Calculated properties

## Eu1 P1 S4 Tl1 (Pnma)
r2SCAN+rVV10 results
electron occupation of the 6s subshell per thallium atom: 1.9
DOS-weighted average of E − E_VBM over occupied Tl 6s states: -5.71 eV
electron occupation of the 6p subshell per thallium atom: 0.8
electron occupation of the 5d subshell per europium atom: 1.2
electron occupation of the 4f subshell per europium atom: 6.9
DOS-weighted average of E − E_VBM over occupied Eu 4f states: -0.05 eV

## Be3 K2 Se4 (P2/c)
r2SCAN meta-GGA results
electron occupation of the 3p subshell per potassium atom: 6.0
DOS-weighted average of E − E_VBM over occupied K 3p states: -13.59 eV
electron occupation of the 4p subshell per selenium atom: 4.7
DOS-weighted average of E − E_VBM over occupied Se 4p states: -1.96 eV

## K2PbF6 (P-3m1)
r2SCAN meta-GGA results
electron occupation of the 3p subshell per potassium atom: 6.0
DOS-weighted average of E − E_VBM over occupied K 3p states: -9.06 eV
electron occupation of the 6s subshell per lead atom: 0.8
DOS-weighted average of E − E_VBM over occupied Pb 6s states: -5.50 eV
electron occupation of the 6p subshell per lead atom: 0.7
DOS-weighted average of E − E_VBM over occupied Pb 6p states: -2.31 eV

## InF2 (C2/m)
r2SCAN meta-GGA results
electron occupation of the 5s subshell per indium atom: 0.8
DOS-weighted average of E − E_VBM over occupied In 5s states: -3.77 eV
electron occupation of the 5p subshell per indium atom: 0.8
DOS-weighted average of E − E_VBM over occupied In 5p states: -3.33 eV
electron occupation of the 2p subshell per fluorine atom: 5.5
DOS-weighted average of E − E_VBM over occupied F 2p states: -3.91 eV

## Ac2 Pb1 S4 (I-42d)
r2SCAN+rVV10 results
electron occupation of the 6s subshell per lead atom: 1.9
DOS-weighted average of E − E_VBM over occupied Pb 6s states: -6.40 eV
electron occupation of the 6p subshell per lead atom: 1.4
electron occupation of the 6d subshell per actinium atom: 1.8
electron occupation of the 5f subshell per actinium atom: 0.5
DOS-weighted average of E − E_VBM over occupied Ac 5f states: -2.93 eV

## Br8 Fe7 O18 Sb10 (P-1)
r2SCAN+U+rVV10 results
electron occupation of the 2p subshell per oxygen atom: 5.1
DOS-weighted average of E − E_VBM over occupied O 2p states: -4.12 eV
electron occupation of the 4p subshell per bromine atom: 5.6
DOS-weighted average of E − E_VBM over occupied Br 4p states: -2.43 eV

## Zr2NbGe2 (P4/mbm)
r2SCAN meta-GGA results
electron occupation of the 4p subshell per germanium atom: 2.9
DOS-weighted average of E − E_F over occupied Ge 4p states: -3.16 eV

## Mo4 Na5 O16 Y1 (I41/a)
r2SCAN meta-GGA results
electron occupation of the 4d subshell per yttrium atom: 1.1
DOS-weighted average of E − E_VBM over occupied Y 4d states: -2.76 eV
electron occupation of the 4d subshell per molybdenum atom: 3.4
DOS-weighted average of E − E_VBM over occupied Mo 4d states: -3.58 eV
electron occupation of the 2p subshell per oxygen atom: 4.8
DOS-weighted average of E − E_VBM over occupied O 2p states: -1.84 eV